DFT results

Calculations on LaCrO3 (R-3c) with r²SCAN yield a lead of the best altermagnetic order over the best other of 23.3 meV per magnetic atom and a largest altermagnetic splitting of 0.12 eV. Calculations on ZnCo4O5 (I-4) with PBE+U yield a lead of the best altermagnetic order over the best other of 0.2 meV per magnetic atom, a mean altermagnetic splitting of 0.027 eV and a largest altermagnetic splitting of 0.13 eV.